compound; space group; theory; result
Ti₄AuSnN₂; P6̄m2; DFT-r2SCAN; "elastic stiffness constant C11 267 GPa; elastic stiffness constant C12 116 GPa; elastic stiffness constant C13 125 GPa; elastic stiffness constant C33 305 GPa; elastic stiffness constant C44 91.8 GPa"
BaFeNpO5; C2/c; DFT-HSE06; "maximum absolute local magnetic moment on Fe (atomic-sphere integration) 3.32 μB; maximum absolute local magnetic moment on Np (atomic-sphere integration) 1.11 μB"